Simulation summary

As measured, Ga2O3 (β, C2/m) has a formation enthalpy of -260.3 kcal/mol (298 K). With DFT (PBE), we obtain for alpha-gallium oxide (remark: doubtful: it includes the strain energy of another functional's geometry) a ΔHf of -1.78 eV per atom. Calculations on N replacing O (N_O) (site 3 of 4) in W2ZnMgO8 [P2] (1 of 16 replaced) with DFT (PBE) yield a theoretical widest DOS gap near the Fermi level EF of 2.182 eV and a theoretical E_LUMO − E_HOMO of 0.444 eV. With PET-OMat-S (machine-learned potential), we obtain for O3-type sodium chromium disulfide (11-20) (8.8 Å thick) a surface formation energy of 0.76 J m-2. With rSCAN, we obtain for a neutral S-site vacancy (V_S) in Mg4SSe2Te [Cm] (vs. pure elements, 32 atoms/cell) (remark: doubtful: it includes the strain energy of another functional's geometry) a defect formation enthalpy ΔHf of 4.77 eV. Calculations on a (1 1 0)-oriented surface of hafnon (hafnium silicate) (7.0 Å thick) with DFT (PBE) yield a VBM depth below vacuum of 7.84 eV. Calculations on Ag2Pd (1 0 0) [C2/m] (4.2 Å thick) with DFT (PBE) yield a work function Φ of 4.49 eV. With DFT (PBEsol), we obtain for Cl replacing S (Cl_S) (next to 1 Cd and 3 Hg) in HgCdS2 [P3m1] (1 of 18 replaced) an energy of substitution of -0.16 eV. Calculations on RhMo [P-6m2] with DFT (PBE) (remark: doubtful: it includes the strain energy of another functional's geometry) yield a ΔHf of -0.08 eV per atom.